First-principles data

According to r²SCAN+U, Cu2NiMn3O8 (R-3m) (at 600 K) has a Λ_median of heat-carrying phonons of 11 nm, a median heat-carrier speed of 3.0 km s⁻¹ and a median phonon lifetime (heat-carrying modes) of 2.7 ps.
According to r²SCAN+U, Ba2TaWO6 (Fm-3m) (at 600 K) has a Λ_median of heat-carrying phonons of 10 nm, a median heat-carrier speed of 2.8 km s⁻¹ and a median phonon lifetime (heat-carrying modes) of 4.1 ps.